DFT results

DFT (PBEsol) predicts that intermetallic TiCu (space group P-6m2) (under 7.5 GPa) has a relative volume change of -5.326 %. DFT (PBE) gives chalcopyrite MgSiN2 (space group I-42d) (at 5 GPa) a relative volume change of -2.711 %. DFT (r2SCAN) gives intermetallic AgCuPdSn (space group R3m) (under 3 GPa) a relative volume change of -2.304 %. DFT (PBE) predicts that W3Ru3AlSi2 (tungsten ruthenium aluminum silicide) (space group P-62m) (under 4 GPa) has a relative volume change of -1.636 %. DFT (PBEsol) gives Rh5B4 (space group P63/mmc) (at 2 GPa) a relative volume change of -0.713 %. DFT (PBEsol) gives ZrGeO4 (space group I-4m2) (under 8 GPa) a relative volume change of -3.991 %. DFT (r2SCAN) gives V5CN4 (space group R-3m) (under 9 GPa) a relative volume change of -2.564 %. DFT (PBEsol) gives Na5LiSe6 (space group P-62m) (at 1.5 GPa) a relative volume change of -5.048 %.